DFT results

When the aqueous ligand substitution [VCl5(H2O)] + Cl⁻ → [VCl6]⁻ + H2O is calculated with r2SCAN-D4/SMD//B3LYP-D4 with no outer waters (remark: the same calculation in ωB97M-V/SMD missed its lab check; the method's mean absolute error on like measurements is 8.8 log units), the log10 K_assoc at T = 25 °C is 8.7. We ran PBE0-D3(BJ)/SMD//B3LYP-D4 with no outer waters on the ligand exchange reaction [Zn(C3H4N2)(H2O)5]²⁺ + C3H4N2 → [Zn(C3H4N2)2(H2O)4]²⁺ + H2O in water (ligand, in any protonation state: imidazole) (remark: the same calculation in ωB97M-V/SMD missed its lab check; the method's mean absolute error on like measurements is 8.8 log units) and found that its log10 K_assoc at T = 25 °C is 3.3. We ran DLPNO-CCSD(T)/CBS//B3LYP-D4 plus ωB97M-V/SMD solvation with no outer waters on the ligand exchange reaction [Pb(H2O)6]²⁺ + NH3 → [Pb(NH3)(H2O)5]²⁺ + H2O in water (remark: the same calculation in ωB97M-V/SMD missed its lab check; the method's mean absolute error on like measurements is 9.5 log units) and found that its log10 K_assoc at T = 25 °C is 3.6. When the ligand exchange reaction [Zn(H2O)6]²⁺ + CH4N2O → [Zn(CH4N2O)(H2O)5]²⁺ + H2O in water (ligand, in any protonation state: urea) is calculated with r2SCAN-D4/SMD//B3LYP-D4 with no outer waters (remark: the same calculation in ωB97M-V/SMD missed its lab check; the method's mean absolute error on like measurements is 8.8 log units), the log10 K_assoc at T = 25 °C is 0.4. When the aqueous equilibrium [MnF(H2O)5]⁺ + F⁻ ⇌ [MnF2(H2O)4] + H2O is calculated with r2SCAN-D4/SMD//B3LYP-D4 with 12 explicit outer waters (remark: the same calculation in ωB97M-V/SMD missed its lab check; the method's mean absolute error on like measurements is 1.9 log units), the log10 K_assoc at T = 25 °C is 1.1. We ran r2SCAN-D4/SMD//B3LYP-D4 with 12 explicit outer waters on the aqueous equilibrium [Ru(H2O)6]³⁺ + CH4N2O ⇌ [Ru(CH4N2O)(H2O)5]³⁺ + H2O (ligand, in any protonation state: urea) (remark: the same calculation in ωB97M-V/SMD missed its lab check; the method's mean absolute error on like measurements is 1.9 log units) and found that its log10 K_assoc at T = 25 °C is 0.9. When the aqueous ligand substitution [InCl3(H2O)3] + Cl⁻ → [InCl4(H2O)2]⁻ + H2O is calculated with ωB97M-V/SMD//B3LYP-D4 with no outer waters (remark: this method missed its lab check; the method's mean absolute error on like measurements is 8.1 log units), the log10 K_assoc at T = 25 °C is 8.0 and the ΔrG° at 25 °C is -45.7 kJ mol⁻¹. We ran r2SCAN-D4/SMD//B3LYP-D4 with no outer waters on the displacement of 3 H2O from aqueous [Zn(C2O4)(H2O)4] by C2O4²⁻ to form [Zn(C2O4)2(H2O)]²⁻ (ligand, in any protonation state: oxalate) (remark: the same calculation in ωB97M-V/SMD missed its lab check; the method's mean absolute error on like measurements is 8.8 log units) and found that its log10 K_assoc at T = 25 °C is 11.2. We ran ωB97M-V/SMD//B3LYP-D4 with 12 explicit outer waters on the aqueous equilibrium [Ga(C3H2O4)(H2O)4]⁺ + C3H2O4²⁻ ⇌ [Ga(C3H2O4)2(H2O)2]⁻ + 2 H2O (ligand, in any protonation state: malonate) (remark: this method missed its lab check; the method's mean absolute error on like measurements is 1.8 log units) and found that its log10 K_assoc at T = 25 °C is 8.6 and its ΔrG° at 25 °C is -49.1 kJ mol⁻¹. When the aqueous equilibrium [AgI2]⁻ + I⁻ ⇌ [AgI3]²⁻ is calculated with ωB97M-V/SMD//B3LYP-D4 with no outer waters (remark: this method missed its lab check; the method's mean absolute error on like measurements is 8.1 log units), the log10 K_assoc at T = 25 °C is 1.2 and the ΔrG° at 25 °C is -6.9 kJ mol⁻¹. We ran r2SCAN-D4/SMD//B3LYP-D4 with no outer waters on the aqueous equilibrium [FeF3(H2O)2]⁻ + F⁻ ⇌ [FeF4]²⁻ + 2 H2O (remark: the same calculation in ωB97M-V/SMD missed its lab check; the method's mean absolute error on like measurements is 8.8 log units) and found that its log10 K_assoc at T = 25 °C is 10.7. We ran ωB97M-V/SMD//B3LYP-D4 with no outer waters on the aqueous equilibrium [La(H2O)9]³⁺ + C6H5O7³⁻ ⇌ [La(C6H5O7)(H2O)6] + 3 H2O (ligand, in any protonation state: citrate) (remark: this method missed its lab check; the method's mean absolute error on like measurements is 8.1 log units) and found that its log10 K_assoc at T = 25 °C is 17.1 and its ΔrG° at 25 °C is -97.5 kJ mol⁻¹. We ran DLPNO-CCSD(T)/CBS//B3LYP-D4 plus ωB97M-V/SMD solvation with no outer waters on the aqueous equilibrium [Zn(C3H2O4)(H2O)4] + C3H2O4²⁻ ⇌ [Zn(C3H2O4)2(H2O)]²⁻ + 3 H2O (ligand, in any protonation state: malonate) (remark: the same calculation in ωB97M-V/SMD missed its lab check; the method's mean absolute error on like measurements is 9.5 log units) and found that its log10 K_assoc at T = 25 °C is 12.0. When the aqueous ligand substitution [ZrCl4(H2O)2] + Cl⁻ → [ZrCl5(H2O)]⁻ + H2O is calculated with ωB97M-V/SMD//B3LYP-D4 with no outer waters (remark: this method missed its lab check; the method's mean absolute error on like measurements is 8.1 log units), the log10 K_assoc at T = 25 °C is 8.0 and the ΔrG° at 25 °C is -45.7 kJ mol⁻¹. When the aqueous ligand substitution [WF6(H2O)] + F⁻ → [WF7]⁻ + H2O is calculated with PBE0-D3(BJ)/SMD//B3LYP-D4 with 12 explicit outer waters (remark: the same calculation in ωB97M-V/SMD missed its lab check; the method's mean absolute error on like measurements is 2.2 log units; a species often fell apart among outer waters), the log10 K_assoc at T = 25 °C is 3.6. When the aqueous ligand substitution [VF5(H2O)]²⁻ + F⁻ → [VF6]³⁻ + H2O is calculated with PBE0-D3(BJ)/SMD//B3LYP-D4 with 12 explicit outer waters (remark: the same calculation in ωB97M-V/SMD missed its lab check; the method's mean absolute error on like measurements is 2.2 log units), the log10 K_assoc at T = 25 °C is -4.6.